When the band of the antisymmetric C-H stretch of CH3 bonded to Si (18 modes per cell) on CH3-modified Si(111) with one Si–CH3 bond at every surface Si atom (1.2 nm² cell) is calculated with GGA-PBEsol, the harmonic vibrational frequency (intensity-weighted average) is 3040 cm⁻¹.
We ran r2SCAN+rVV10 on a gain peak (mostly the Si-H stretch of SiH3 bonded to O; the higher in wavenumber of 2 such) in the infrared difference spectrum (after less before, reacting groups only, field normal to the surface, 20 cm-1 line width) of the step O-H* + SiH3(NiPr2) → O-SiH3* + HNiPr2 on hydroxylated α-cristobalite SiO2(101) (single silanols, 4.9 OH/nm²) (1.6 nm² cell) (remark: such values missed their lab check in r2SCAN+rVV10; the product may have lower forms) and found that its ν̃_harm is 2239 cm⁻¹.